DFT results

According to HSE06 on r2SCAN geometries, an O atom (bonded to 1 In and 2 Ga; 2.98 Å from the defect) at interstitial H (charge -1; as H on metal; nearest metals In at 1.7 Å, Zn at 2.7 Å, In at 2.7 Å, Zn at 3.9 Å and Ga at 3.9 Å) in InGaZnO4 (amorphous, low density, 5.53 g/cm³) (remark: such values missed their lab check; a learned potential made the glass; usually not the lowest form at this charge; includes a lasting rearrangement of the glass) has a ¹⁷O quadrupole coupling C_Q (eQV_zz/h) of 6.73 MHz.